r2SCAN+rVV10 run on tetragonal Ga2SiSe [I-42d, #122] finished: CBM effective mass = 0.19 m_e
r2SCAN+SOC run on orthorhombic CuZrGe [Pnma, #62], Ti at the Zr position (Ti_Zr), 1/8 substitution finished: DOS within ~0.4 eV of E_F = 0.427 states/eV per atom
r2SCAN run on TiCoAs [Pnma], Nb substituting for Ti, 1 in 8 finished: DOS within ~0.4 eV of E_F = 0.571 states/eV per atom
r2SCAN+rVV10 run on tetragonal ScCaSe2(100) surface [P4/nmm, #129], film 7.9 angstroms in thickness finished: DOS within ~0.2 eV of E_F = 0.442 states/eV per atom